Relaxed structures from a DFT study of interstitial O next to interstitial O in Y2O3 (Ia-3)

They can include metastable forms, forms that only their symmetry keeps from distorting, and reference structures, such as a clean host or a free molecule. Many lattices were held, and may come from another functional. Learned potentials proposed many of the starting structures, and made any amorphous part.

A supercell with the defect (50 O and 32 Y atoms), relaxed in r2SCAN:
82
Lattice="0 10.6089 0 0 0 -10.6089 -10.6089 0 0" pbc="T T T"
Y -2.672 2.282 -10.592
Y -5.323 5.29 -10.583
Y -10.574 5.251 -10.535
Y -2.762 7.647 -10.498
O -6.793 1.361 -9.557
O -9.113 6.671 -9.573
O -1.525 9.238 -9.564
O -3.798 3.932 -9.537
O -6.366 9.096 -9.253
O -1.035 1.484 -9.248
O -9.532 3.791 -9.236
O -4.298 6.791 -9.185
O -3.945 1.048 -9.127
O -6.671 4.234 -9.109
O -1.391 6.353 -9.091
O -9.245 9.55 -9.142
Y -5.295 2.653 -8.285
Y -0.008 7.953 -8.279
Y -2.305 0.037 -7.979
Y -8.26 5.309 -7.974
Y -7.625 10.6 -7.977
Y -2.98 5.31 -7.912
Y -10.598 2.634 -7.644
Y -5.332 7.968 -7.604
O -9.223 1.052 -6.823
O -1.336 4.242 -6.794
O -6.658 6.336 -6.792
O -1.038 9.217 -6.752
O -3.967 9.625 -6.842
O -6.354 1.5 -6.691
O -4.242 3.82 -6.655
O -9.519 6.771 -6.719
O -1.496 1.412 -6.363
O -9.05 3.892 -6.407
O -6.808 9.245 -6.365
O -3.818 6.726 -6.347
Y -2.719 8.446 -5.38
Y -5.331 0.028 -5.307
Y -0.002 0.038 -5.341
Y -7.932 2.304 -5.313
Y -2.636 3.007 -5.29
Y -10.458 5.177 -5.318
Y -5.272 5.329 -5.274
Y -7.935 7.6 -5.323
O -1.069 7.016 -4.992
O -3.813 1.392 -4.27
O -6.792 3.932 -4.262
O -9.107 9.251 -4.308
O -9.563 1.528 -3.938
O -1.051 3.858 -3.897
O -9.132 6.321 -3.904
O -6.313 6.802 -3.921
O -2.03 6.905 -3.875
O -4.315 9.177 -3.922
O -1.389 9.674 -3.863
O -6.691 1.051 -3.812
O -3.918 4.243 -3.765
Y -10.594 8.024 -3.124
Y -5.312 2.649 -2.995
Y -3.012 0.008 -2.658
Y -8.304 10.607 -2.668
Y -7.615 5.301 -2.641
Y -2.364 5.192 -2.502
Y -10.594 2.639 -2.289
Y -5.294 7.952 -2.31
O -0.213 6.148 -1.954
O -1.389 1.044 -1.494
O -9.172 4.163 -1.48
O -6.694 9.558 -1.512
O -4.274 1.493 -1.38
O -6.32 3.8 -1.365
O -3.947 6.336 -1.418
O -9.585 9.099 -1.437
O -1.183 7.017 -1.275
O -9.114 1.335 -1.041
O -6.801 6.676 -1.04
O -3.832 9.234 -1.03
O -1.491 3.89 -0.948
Y -5.329 -0.001 -0.009
Y -7.935 2.961 -0.009
Y -7.978 8.29 -0.032
Y -0.021 10.573 -0.029

A supercell with the defect (50 O and 32 Y atoms), relaxed in HSE06:
82
Lattice="0 10.6089 0 0 0 -10.6089 -10.6089 0 0" pbc="T T T"
Y -2.671 2.281 -10.592
Y -5.325 5.292 -10.585
Y -10.573 5.249 -10.535
Y -2.762 7.647 -10.5
O -6.789 1.362 -9.557
O -9.115 6.67 -9.572
O -1.522 9.239 -9.563
O -3.806 3.931 -9.539
O -6.365 9.1 -9.251
O -1.038 1.483 -9.246
O -9.536 3.792 -9.236
O -4.292 6.79 -9.187
O -3.942 1.051 -9.128
O -6.674 4.235 -9.113
O -1.39 6.354 -9.092
O -9.243 9.55 -9.144
Y -5.296 2.653 -8.29
Y -0.008 7.954 -8.284
Y -2.3 0.035 -7.977
Y -8.264 5.309 -7.974
Y -7.62 10.6 -7.975
Y -2.984 5.309 -7.916
Y -10.598 2.632 -7.64
Y -5.33 7.966 -7.603
O -9.22 1.052 -6.819
O -1.339 4.238 -6.796
O -6.661 6.339 -6.791
O -1.037 9.219 -6.752
O -3.961 9.615 -6.838
O -6.354 1.499 -6.69
O -4.241 3.821 -6.657
O -9.517 6.767 -6.723
O -1.49 1.411 -6.362
O -9.052 3.893 -6.404
O -3.822 6.722 -6.352
O -6.802 9.244 -6.366
Y -2.715 8.442 -5.379
Y -5.327 0.027 -5.307
Y -0.001 0.037 -5.339
Y -7.93 2.301 -5.312
Y -2.636 3.009 -5.292
Y -10.459 5.182 -5.327
Y -5.274 5.328 -5.276
Y -7.935 7.597 -5.324
O -1.082 7.002 -4.968
O -3.815 1.393 -4.267
O -6.787 3.93 -4.259
O -9.108 9.249 -4.3
O -9.559 1.526 -3.936
O -1.052 3.86 -3.901
O -9.13 6.321 -3.912
O -6.316 6.801 -3.922
O -2.03 6.902 -3.88
O -4.307 9.181 -3.922
O -1.386 9.667 -3.865
O -6.689 1.051 -3.816
O -3.919 4.241 -3.767
Y -10.589 8.024 -3.124
Y -5.311 2.649 -2.996
Y -8.304 0 -2.666
Y -3.011 0.008 -2.659
Y -7.613 5.301 -2.643
Y -2.367 5.193 -2.507
Y -10.593 2.642 -2.289
Y -5.295 7.953 -2.309
O -0.238 6.164 -1.938
O -1.387 1.047 -1.491
O -9.174 4.165 -1.476
O -6.694 9.558 -1.508
O -4.269 1.49 -1.38
O -6.326 3.803 -1.366
O -3.949 6.336 -1.413
O -9.578 9.103 -1.436
O -1.189 7.02 -1.279
O -9.118 1.339 -1.044
O -1.494 3.893 -0.955
O -6.801 6.677 -1.044
O -3.837 9.233 -1.033
Y -5.326 0 -0.008
Y -7.937 2.965 -0.009
Y -7.976 8.293 -0.03
Y -0.019 10.576 -0.028

A supercell with the defect (50 O and 32 Y atoms), relaxed in PBEsol:
82
Lattice="0 10.6089 0 0 0 -10.6089 -10.6089 0 0" pbc="T T T"
Y -2.674 2.279 -10.593
Y -5.324 5.291 -10.586
Y -10.576 5.248 -10.531
Y -2.763 7.641 -10.501
O -6.788 1.365 -9.553
O -9.123 6.673 -9.569
O -1.519 9.236 -9.562
O -3.809 3.931 -9.536
O -1.04 1.482 -9.246
O -9.532 3.797 -9.234
O -4.294 6.787 -9.186
O -6.369 9.104 -9.248
O -3.943 1.053 -9.131
O -6.675 4.233 -9.117
O -1.394 6.356 -9.096
O -9.244 9.55 -9.144
Y -5.297 2.654 -8.292
Y -0.01 7.954 -8.285
Y -2.299 0.036 -7.978
Y -8.267 5.31 -7.974
Y -7.619 10.601 -7.973
Y -2.988 5.31 -7.915
Y -10.599 2.633 -7.637
Y -5.331 7.968 -7.599
O -9.22 1.056 -6.814
O -1.341 4.237 -6.789
O -6.66 6.34 -6.786
O -1.038 9.225 -6.754
O -3.962 9.619 -6.833
O -6.356 1.494 -6.69
O -4.241 3.824 -6.657
O -9.514 6.766 -6.721
O -1.487 1.413 -6.364
O -9.057 3.893 -6.408
O -3.824 6.725 -6.35
O -6.8 9.242 -6.366
Y -2.713 8.445 -5.379
Y -5.33 0.025 -5.305
Y -0.003 0.037 -5.339
Y -7.932 2.298 -5.311
Y -2.637 3.01 -5.291
Y -10.46 5.177 -5.319
Y -5.274 5.329 -5.274
Y -7.937 7.593 -5.322
O -1.039 7.038 -5.024
O -3.82 1.392 -4.267
O -6.784 3.93 -4.259
O -9.11 9.25 -4.303
O -9.558 1.52 -3.933
O -1.054 3.853 -3.899
O -9.134 6.317 -3.905
O -6.32 6.796 -3.918
O -1.982 6.882 -3.907
O -4.308 9.175 -3.918
O -1.393 9.667 -3.865
O -6.692 1.053 -3.817
O -3.915 4.242 -3.771
Y -10.59 8.023 -3.129
Y -5.31 2.65 -3
Y -8.31 0 -2.665
Y -3.018 0.007 -2.657
Y -7.61 5.301 -2.641
Y -2.356 5.198 -2.509
Y -10.596 2.639 -2.285
Y -5.3 7.953 -2.302
O -0.211 6.157 -1.94
O -1.392 1.048 -1.486
O -9.177 4.163 -1.474
O -6.698 9.558 -1.502
O -4.272 1.487 -1.381
O -6.327 3.807 -1.367
O -3.951 6.339 -1.419
O -9.582 9.107 -1.436
O -1.205 7.012 -1.294
O -9.123 1.339 -1.042
O -1.493 3.893 -0.957
O -6.8 6.678 -1.041
O -3.841 9.233 -1.031
Y -5.328 0 -0.007
Y -7.938 2.968 -0.009
Y -7.979 8.298 -0.029
Y -0.022 10.575 -0.027

A supercell with the defect (50 O and 32 Y atoms), relaxed in RPBE:
82
Lattice="0 10.6089 0 0 0 -10.6089 -10.6089 0 0" pbc="T T T"
Y -2.675 2.281 -10.591
Y -5.325 5.288 -10.582
Y -10.576 5.247 -10.524
Y -2.768 7.648 -10.493
O -6.798 1.358 -9.56
O -9.107 6.668 -9.576
O -1.532 9.241 -9.565
O -3.793 3.934 -9.54
O -1.03 1.491 -9.252
O -6.363 9.089 -9.257
O -9.534 3.782 -9.239
O -4.304 6.794 -9.187
O -3.947 1.045 -9.121
O -6.669 4.236 -9.103
O -1.389 6.348 -9.084
O -9.248 9.554 -9.135
Y -5.294 2.653 -8.284
Y -0.008 7.953 -8.277
Y -2.302 0.039 -7.979
Y -8.258 5.311 -7.974
Y -7.626 10.6 -7.977
Y -2.98 5.309 -7.91
Y -10.598 2.633 -7.645
Y -5.334 7.969 -7.605
O -3.97 9.63 -6.851
O -9.223 1.05 -6.829
O -1.332 4.243 -6.8
O -6.655 6.331 -6.797
O -1.03 9.216 -6.751
O -6.35 1.507 -6.687
O -4.246 3.812 -6.651
O -9.521 6.775 -6.717
O -1.499 1.41 -6.359
O -9.04 3.894 -6.406
O -6.814 9.248 -6.363
O -3.815 6.726 -6.348
Y -2.72 8.452 -5.386
Y -5.332 0.028 -5.307
Y 0.001 0.041 -5.341
Y -7.929 2.305 -5.312
Y -2.635 3.005 -5.29
Y -10.452 5.167 -5.311
Y -5.27 5.332 -5.272
Y -7.935 7.6 -5.323
O -1.078 7.004 -5.007
O -3.808 1.388 -4.276
O -6.796 3.936 -4.266
O -9.099 9.256 -4.312
O -9.565 1.537 -3.939
O -1.049 3.845 -3.897
O -9.131 6.317 -3.901
O -6.309 6.81 -3.924
O -2.052 6.9 -3.883
O -4.319 9.17 -3.925
O -1.386 9.681 -3.857
O -6.687 1.048 -3.806
O -3.92 4.245 -3.758
Y -10.594 8.028 -3.129
Y -5.312 2.649 -2.995
Y -8.303 -0.001 -2.666
Y -3.013 0.007 -2.658
Y -7.615 5.301 -2.639
Y -2.368 5.188 -2.499
Y -10.595 2.636 -2.288
Y -5.294 7.952 -2.31
O -0.21 6.156 -1.942
O -1.388 1.039 -1.499
O -9.174 4.161 -1.487
O -6.69 9.562 -1.519
O -4.278 1.499 -1.378
O -6.317 3.794 -1.362
O -3.95 6.33 -1.423
O -9.583 9.096 -1.438
O -1.176 7.061 -1.274
O -9.109 1.33 -1.034
O -6.808 6.673 -1.035
O -3.827 9.237 -1.026
O -1.498 3.893 -0.94
Y -5.329 -0.001 -0.009
Y -7.935 2.96 -0.01
Y -7.979 8.291 -0.033
Y -0.023 10.569 -0.031
